First-principles data

With r²SCAN with spin-orbit coupling, we obtain for Rb2Sn2O3 (Cmcm) a valence-band-edge spin splitting calculated with r²SCAN of 0.000 meV, a r2SCAN-calculated Rashba SOC parameter α of the VB edge of 0.00 eV Å, a spin splitting at the bottom of the conduction band with the r2SCAN meta-GGA of 0.000 meV, an αR (CBM, r2SCAN) of 0.00 eV Å and a ΔE_valley (VBM, r2SCAN) of 0.000 meV. With r²SCAN with spin-orbit coupling, we obtain for W2Se2IBr (P-4m2) a valence-band-edge spin splitting calculated with r²SCAN of 19 meV, a r2SCAN-calculated Rashba SOC parameter α of the VB edge of 0.17 eV Å, a r2SCAN share of the spin texture along one axis near the VBM of 50 %, a r2SCAN overall share of valence-band-edge spins along a single axis of 50 % and a spin splitting at the bottom of the conduction band with the r2SCAN meta-GGA of 1 meV. Calculations on Cu2GeI4 (C2/m) with r²SCAN with spin-orbit coupling yield a valence-band-edge spin splitting calculated with r²SCAN of 0.000 meV, a r2SCAN-calculated Rashba SOC parameter α of the VB edge of 0.00 eV Å, a spin splitting at the bottom of the conduction band with the r2SCAN meta-GGA of 0.000 meV, an αR (CBM, r2SCAN) of 0.00 eV Å and a ΔE_valley (VBM, r2SCAN) of 0.000 meV. Calculations on TlBO3 (R-3c) with r²SCAN with spin-orbit coupling yield a valence-band-edge spin splitting calculated with r²SCAN of 0.000 meV, a r2SCAN-calculated Rashba SOC parameter α of the VB edge of 0.00 eV Å, a spin splitting at the bottom of the conduction band with the r2SCAN meta-GGA of 0.000 meV, an αR (CBM, r2SCAN) of 0.00 eV Å and a ΔE_valley (VBM, r2SCAN) of 0.000 meV.